DFT results

When the neutral Va_Sb defect (next to 4 Al) in Ga2Al3As3Sb2 (space group Cm, #8) (30 atoms/cell) is calculated with PBEsol, the mean outward shift of the defect site's first shell of neighbours is -0.472 Å and the largest shift of a host atom is 0.555 Å.
When the neutral Va_Si defect in ordered Ge0.8Si0.2 (space group C2/m, #12) (30 atoms/cell) is calculated with PBE, the mean outward shift of the defect site's first shell of neighbours is -0.279 Å and the largest shift of a host atom is 0.359 Å.
We ran PBEsol on the neutral Va_In defect in Ag4In (space group P-6m2, #187) (40 atoms/cell) and found that its mean outward shift of the defect site's first shell of neighbours is 0.006 Å and its largest shift of a host atom is 0.924 Å.
When the neutral W_Al defect in W2AlN (space group P63/mmc, #194) (32 atoms/cell) is calculated with PBEsol, the mean outward shift of the defect site's first shell of neighbours is 0.002 Å and the largest shift of a host atom is 0.057 Å.
When a neutral Sb vacancy (site 3 of 3) in Al2AsSb (space group P1) (24-atom cell) is calculated with PBE, the mean outward shift of the defect site's first shell of neighbours is -0.215 Å and the largest shift of a host atom is 0.817 Å.
When the neutral Va_O defect (site 4 of 4) in HfWO4 (space group P21, #4) (24 atoms/cell) is calculated with PBEsol, the mean outward shift of the defect site's first shell of neighbours is -0.049 Å and the largest shift of a host atom is 0.074 Å.
When the neutral Va_Sb defect (next to 1 Ga and 3 In) in CuPt-ordered In0.5Ga0.5Sb (28 atoms/cell) is calculated with PBEsol, the mean outward shift of the defect site's first shell of neighbours is -0.372 Å and the largest shift of a host atom is 0.678 Å.
We ran r2SCAN on the neutral Va_Te defect in ZnHgSTe (space group P3m1, #156) (36 atoms/cell) and found that its mean outward shift of the defect site's first shell of neighbours is -0.415 Å and its largest shift of a host atom is 2.747 Å.
We ran PBE on a neutral N-on-P antisite in Al4N3P (space group Pm) (under +1.5% of biaxial strain in the (001) plane (on the ordered crystal's own axes), 32-atom cell) and found that its mean outward shift of the defect site's first shell of neighbours is -0.308 Å and its largest shift of a host atom is 0.364 Å.
We ran PBEsol on the neutral Zn_Pd defect in L10 PdZn (32 atoms/cell) and found that its mean outward shift of the defect site's first shell of neighbours is -0.004 Å and its largest shift of a host atom is 0.081 Å.
When the neutral Va_O defect (site 3 of 3) in Ru3IrO8 (space group C2/m, #12) (24 atoms/cell) is calculated with PBE, the mean outward shift of the defect site's first shell of neighbours is -0.065 Å and the largest shift of a host atom is 0.124 Å.
We ran PBE on the neutral Va_O defect (site 1 of 4) in ordered Hf0.5Ti0.5O2 (space group C2/m, #12) (36 atoms/cell) and found that its mean outward shift of the defect site's first shell of neighbours is 0.002 Å and its largest shift of a host atom is 0.183 Å.
We ran PBE on a neutral Se vacancy (next to 4 Zn) in CdZn5S4Se2 (space group P3m1) (36-atom cell) and found that its mean outward shift of the defect site's first shell of neighbours is -0.193 Å and its largest shift of a host atom is 0.690 Å.
We ran PBEsol on a neutral O vacancy (next to 2 Fe and 2 Sc) in FeScO3 (space group R32) (40-atom cell) and found that its mean outward shift of the defect site's first shell of neighbours is 0.075 Å and its largest shift of a host atom is 0.153 Å.
When the neutral Va_Al defect (site 3 of 3) in GaAl3P3As (space group Pmm2, #25) (32 atoms/cell) is calculated with PBE (remark: doubtful: the cell, or its vacuum, may be too small for this result), the mean outward shift of the defect site's first shell of neighbours is 0.352 Å and the largest shift of a host atom is 0.869 Å.
We ran r2SCAN+D3(BJ) on the neutral S_Ga defect (site 3 of 4) in Ga4TeSe2S (space group P3m1, #156) (32 atoms/cell) and found that its mean outward shift of the defect site's first shell of neighbours is 0.206 Å and its largest shift of a host atom is 0.831 Å.